First-principles data

Formula  Case  Theory  Remark  Mole fraction at the temperature giving a vapor pressure of 1 Torr
gaseous Cu2(iPr-guan)2 in the saturated vapor over solid Cu2(iPr-guan)2  molecular crystal, C2221, Z = 2 (primitive cell)  r2SCAN+rVV10//rev-vdW-DF2  the same calculation in rev-vdW-DF2 missed its lab check on differences between like compounds; melting and decomposition are ignored  1
gaseous OsC4O4 in the saturated vapor over solid Os3(CO)12  molecular crystal, space group P21/c, 4 formula units per primitive cell  r2SCAN+rVV10//rev-vdW-DF2  the same calculation in rev-vdW-DF2 missed its lab check on differences between like compounds; melting and decomposition are ignored  3e-11
gaseous Al2(OtBu)6 in the saturated vapor over solid Al2(OtBu)6  molecular crystal, space group P-1, 1 formula unit per primitive cell, hypothetical packing copied from the In analogue, an ordered model of a disordered crystal  PBE0-D4//rev-vdW-DF2  the same calculation in rev-vdW-DF2 missed its lab check on differences between like compounds; melting and decomposition are ignored; this method overstates metal-organics' vapor pressures, on average over tenfold  1
gaseous Hf2Cl8 in the saturated vapor over solid HfCl4  polymeric chains, space group P2/c, 2 formula units in the primitive cell  r2SCAN-D4//rev-vdW-DF2  the same calculation in rev-vdW-DF2 missed its lab check on differences between like compounds; melting and decomposition are ignored  9.5e-06
gaseous NbCl5 in the saturated vapor over solid Nb2Cl10  P21/c molecular crystal with 2 formula units in the primitive unit cell  r2SCAN+rVV10//rev-vdW-DF2  the same calculation in rev-vdW-DF2 missed its lab check on differences between like compounds; melting and decomposition are ignored  1
gaseous In2(C7H10F6NO2)2(Me)4 in the saturated vapor over solid In2(C7H10F6NO2)2(Me)4 (C7H10F6NO2 has SMILES COCCNCC([O-])(C(F)(F)F)C(F)(F)F)  P21/c molecular crystal with 2 formula units in the primitive unit cell  r2SCAN-D4//rev-vdW-DF2  the same calculation in rev-vdW-DF2 missed its lab check on differences between like compounds; melting and decomposition are ignored; this method overstates metal-organics' vapor pressures, on average over tenfold  0.046
gaseous Al2(dmae)2(Me)4 in the saturated vapor over solid Al2(dmae)2(Me)4  molecular crystal, space group Pccn, 4 formula units per primitive cell, hypothetical packing copied from the In analogue  r2SCAN+rVV10//rev-vdW-DF2  the same calculation in rev-vdW-DF2 missed its lab check on differences between like compounds; melting and decomposition are ignored  1
gaseous Ga2(NEt2)2(tBu)2Cl2 in the saturated vapor over solid Ga2(NEt2)2(tBu)2Cl2  molecular crystal, space group P-1, 1 formula unit per primitive cell  rev-vdW-DF2  this method missed its lab check on differences between like compounds; melting and decomposition are ignored; this method overstates metal-organics' vapor pressures, on average over tenfold; a very soft mode may overstate the entropy and pressure; this functional's sublimation energies depend on the pseudopotentials  0.98
gaseous Al2Cl6 in the saturated vapor over solid AlCl3  sheet structure in C2/m, primitive cell of 2 formula units  r2SCAN+rVV10//rev-vdW-DF2  the same calculation in rev-vdW-DF2 missed its lab check on differences between like compounds; melting and decomposition are ignored  1
gaseous Zr2(acac)2(OiPr)6 in the saturated vapor over solid Zr2(acac)2(OiPr)6  molecular crystal, space group P-1, 1 formula unit per primitive cell  r2SCAN-D4//rev-vdW-DF2  the same calculation in rev-vdW-DF2 missed its lab check on differences between like compounds; melting and decomposition are ignored; this method overstates metal-organics' vapor pressures, on average over tenfold; the volume may be wrong, to judge by measurements  1
gaseous ZnCl2 in the saturated vapor over solid ZnCl2  framework structure, space group P21/c, 12 formula units per primitive cell  r2SCAN+rVV10//rev-vdW-DF2  the same calculation in rev-vdW-DF2 missed its lab check on differences between like compounds; melting and decomposition are ignored  0.98
gaseous Zn2(C8H18NO)2(Et)2 in the saturated vapor over solid Zn2(C8H18NO)2(Et)2 (C8H18NO has SMILES CC(CC(C)(C)[O-])N(C)C)  molecular solid, space group: P-1, formula units per primitive cell: 1  PBE0-D4//rev-vdW-DF2  the same calculation in rev-vdW-DF2 missed its lab check on differences between like compounds; melting and decomposition are ignored; this method overstates metal-organics' vapor pressures, on average over tenfold  1